PBEsol predicts that the (100) Ga5As3Sb2 surface in I-4m2 (d_slab = 4.1 Å) has an electron affinity of 4.0 eV.
BLYP gives NaLiScSbS4 in P2/m a volume of 22 Å³ per atom.
HSE06 gives the (110) TiTa8 surface in I4/mmm (d_slab = 13.9 Å) a work function of 5.0 eV.
PBEsol predicts that RbCl2 in I4/mmm has a formation energy of -1.4 eV per atom.
r2SCAN+D3(BJ) predicts that Mo2ReSe6 in Cm has a calculated band gap of 0.0 eV.
HSE06 gives a neutral Cd vacancy (next to 4 S) in Cd5S4Se in I-4 (30-atom cell) (remark: doubtful) a net spin moment of the cell of 1.998 μB.
SCAN+rVV10 predicts that an arsenic-for-oxygen substitution (next to 2 Ge and 1 Pd) in a sheet of Pd2GeO6 (1-in-30 replacement) (remark: doubtful: it includes the strain energy of another functional's geometry) has a substitution energy of 3.7 eV.
PBEsol gives Sn4SeSTe2 in Pm a mean electron effective mass of 0.16 electron masses.
HSEsol gives SrPtPd2As in C2/m a density of states within about 0.4 eV of the Fermi level of 0.353 states/eV per atom.
PBEsol gives Al4P3As in P3m1 (remark: without LO-TO splitting) a highest zone-center phonon frequency of 451 cm⁻¹.
r2SCAN predicts that the (110) orthorhombic Ti3Sn surface (d_slab = 10.0 Å) has a work function of 4.6 eV.
r2SCAN gives the (11-20) BaLa2Pt surface in R-3m (d_slab = 10.6 Å) a density of states within about 0.2 eV of the Fermi level of 1.505 states/eV per atom.